formula  space group  case  functional  remark  result
clean GaSb (110)  -  reaction NH2N(CH3)2(g) → NH2* + N(CH3)2* (dissociative adsorption; NH2 goes to the Sb atom and N(CH3)2 to the Ga atom) at two bonded surface atoms (bare Ga and bare Sb), lateral cell area of 1.58 nm²  r2SCAN+rVV10  this method missed its lab check on barriers; its electronic state is in doubt  activation barrier (from the adsorbed state) 1.43 eV; transition-state energy (relative to the separated reactants) 0.08 eV; reverse barrier 1.59 eV
polar orthorhombic (Pca21) ZrO2 with Al on 6.25% of the cation sites and Ta on 6.25% of the cation sites  -  clamped to the polar phase's (001) plane at +2% biaxial strain, in its own lowest orientation, one quasi-random Zr28Al2Ta2O64 cell  r2SCAN+rVV10  -  mean Bader charge of Al 2.60 e; mean Bader charge of Zr 2.69 e; mean Bader charge of Ta 3.03 e; mean Bader charge of O -1.35 e
surface reaction Si2Cl6(a) → 2 SiCl3(a) on Si-terminated TaSi2 (10-12) precovered with 5.2 I per square nanometre  -  lateral cell area: 1.53 nm²  r2SCAN+rVV10//rev-vdW-DF2  the same calculation in rev-vdW-DF2 missed its lab check on clean surfaces' barriers; only an estimate, as no saddle converged; it binds differently on the clean surface  energy of the transition state less that on the clean surface, both relative to the gas 1.61 eV
CuAu-I ordered InGaAs2  P-4m2  Te on As's site next to a vacancy of As, In and Ga in alternate (001) planes (the real alloy is mostly random), charge +2, atom: Te with 2 Ga at 2.71 to 2.75 Å and 2 In at 2.83 to 2.93 Å, part of the defect  HSE06 ΔSCF on r2SCAN geometries  such values missed their lab check, which had only other elements; one k-point can split like atoms by about 0.3 eV  core-level Te 3d binding-energy shift (relative to Te on As's site at charge +1) 0.01 eV
freestanding HfO2 membrane with (010) faces and 6 cation layers, derived from the centrosymmetric Pbcn polymorph  -  hkl in the 4.9 × 5.7 × 5.2 Å cell setting, 2 H2O/25 Å² adsorbed on each face  one-shot HSE06 on r2SCAN+rVV10 orbitals and geometries  not checked against measurements; it may have no barrier to the lower form; sensitive to the arrangement of H; only metastable; the k-mesh can miss a band edge  electron affinity (from the bulk band edge, face with the higher vacuum level) 0.90 eV; electron affinity (from the bulk band edge, face with the lower vacuum level) 0.87 eV
bare C54-TiSi2(001)  -  surface Ti atom (bonded to 8 Si, and to Cl of the adsorbate; 0.1 Å above the adsorbate-free surface's top heavy atom; one of 2 alike) beside intact adsorbed WCl5, coverage 0.64 per nm²  r2SCAN ΔSCF on r2SCAN+rVV10 geometries  its lab check passed, but had no case like this; the thin slab distorts; the surface is metastable, as it has a lower form; its calibration, in a metal, may not carry over; at best metastable, as a reacted form is lower  core-level Ti 2p3/2 binding energy (from the Fermi level, calibrated to one measured line) 454.05 eV
cubic aluminum (Al)  No. 225  random substitution of aluminum by bromine, c = 2.9/100 per lattice site, no phonons, direction-averaged  r2SCAN + Kubo-Greenwood on PBEsol geometries  many defects may have changed form on relaxing  residual resistivity 12.1 μΩ cm; residual resistivity per defect concentration 4.2 μΩ cm per % of sites
pre-reaction adduct for gas-phase formation of MoOBr2 and Si(O)(NH2)3 from MoO2Br2 and Si(NH2)3  -  doublet; second reactant: a molecular model of a K centre, which is a threefold Si with an unpaired electron; surface modeled: silicon nitride  PW6B95-D3(BJ)//ωB97X-D3(BJ)  not checked against measurements  enthalpy at 298 K relative to the separated reactants -110.3 kJ/mol
hexagonal lanthanum oxide  No. 164  titanium incorporated on the lanthanum sublattice (Ti_La), charge -1, atom: O with 1 Ti at 1.99 Å and 5 La at 2.67 to 3.13 Å, 2.0 Å from the defect  r2SCAN ΔSCF  such values missed their lab check; the ground state's spin is unsure  core-level O 1s binding-energy shift (relative to the same site in the perfect crystal) 0.41 eV; core-level O 1s binding-energy shift (relative to the mean over O's sites in the perfect crystal) 0.15 eV; initial-state part of the O 1s shift (relative to the same site in the perfect crystal) 0.35 eV; final-state (screening) part of the O 1s shift (relative to the same site in the perfect crystal) 0.06 eV
bulk CuO  P21/c  etch reaction CuO(s) + 2 HCl(g) + 2 NH3(g) → CuCl2(NH3)2(g) + H2O(g)  HSE06-D3(BJ)//r2SCAN+rVV10  only r2SCAN+rVV10 has a lab check's verdict; r2SCAN+rVV10 distorts this crystal's cell  overall reaction energy per atom removed -1.82 eV
entrance-channel complex of the gas-phase PtClF(CO)2 + HF → PtF2(CO)2 + HCl protolysis  -  spin multiplicity 1  ωB97X-D3(BJ)  -  Pt-Cl distance (bond that the reaction breaks) 2.27 Å; Pt-Cl Mayer bond order (bond that the reaction breaks) 0.84; H-F distance (bond that the reaction breaks) 0.96 Å; H-F Mayer bond order (bond that the reaction breaks) 0.87; Pt-F distance (bond that the reaction forms) 3.44 Å; Pt-F Mayer bond order (bond that the reaction forms) 0.03
WOF4* → WOF3* + F* on tetragonal WSi2(112), Si-terminated, 3.2 N(CH3)2 nm⁻² precoverage  -  lateral cell area: 1.24 nm²  rev-vdW-DF2  this method missed its lab check on clean surfaces' barriers; DFT didn't follow the whole path  activation barrier from the adsorbed reactant 0.54 eV
aqueous conversion of [Ce(NO3)(H2O)7]²⁺ (capped square antiprismatic, doublet, ligand bound by 2 O) to [Ce(NO3)(H2O)8]²⁺ (capped square antiprismatic, doublet, ligand bound by 1 O)  -  balanced by liquid water; ligand, in any protonation state: nitrate  PBE0-D3(BJ)/SMD//B3LYP-D4 with no outer waters  not checked against measurements  standard Gibbs energy change at 25 °C 13.3 kJ/mol
Zn diffusion along the (11-21)[1-100] symmetric tilt grain boundary in hcp Ru  -  -  r²SCAN  this method missed its lab check  segregation energy from its most stable site in bulk Ru (negative if bound) -0.60 eV
fluorinated cubic bixbyite In2O3(111) with 3.4 bridging F/nm²  -  recoil ejection of O from the surface, recoil of an O lying 0.63 Å below the topmost atom (3 O-In bonds to the surface) at 25° to the outward normal, random open azimuth, 1.78 nm² supercell at 0 K  PBEsol on r2SCAN geometries  not checked against measurements  frozen-atom removal energy (to take neutral O far away with every atom frozen) 6.35 eV
amorphous ternary oxide containing indium and zinc in a mole ratio of 1 to 1  -  In atom (bonded to 5 O and 1 H; to 6 O without the defect; 1.97 Å from the defect) at an O vacancy holding one H (charge +1; as H on metal; the missing O was bonded to 3 In and 1 Zn; nearest metals Zn at 1.8 Å, In at 2.2 Å, In at 2.3 Å, In at 2.8 Å and In at 2.9 Å)  HSE06 on r2SCAN geometries  such values missed their lab check, which had only other elements; a learned potential made the glass  quadrupole coupling C_Q of ¹¹⁵In 265 MHz